Simulation summary

a single Mn adatom on monolayer MoS2 under 3% of biaxial tension
functional: r2SCAN+rVV10
remark: may depend on the cell and k-mesh; functionals disagree on its spin
nearest-neighbor S distance at the lowest-energy site: 2.52 angstrom
adatom z coordinate at its ground-state site, with the clean surface's topmost atom at z = 0: 1.63 angstrom
Bader charge in the most favourable adsorption site: 0.81 e
absolute Hirshfeld spin moment of the adatom at its most stable site: 5.34 Bohr magnetons